Calculated properties

MnFe3N4 (R3m) by DFT-r2SCAN → density 5.32 g/cm³, cohesive energy 4.77 eV/atom, states at Fermi level 0.266 per eV per atom
ThSi (Fm-3m) by r²SCAN+rVV10 → formation energy -0.69 eV per atom; vs experiment: ThSi (orthorhombic, Pnma): formation enthalpy -128 kJ/mol (298 K)
Ru4Zn2SnGe (P4/mmm) by r²SCAN+rVV10 → formation energy -0.12 eV per atom
Mg4MnO5 (I4/m) by r²SCAN+rVV10 → volume 9.5 Å³ per atom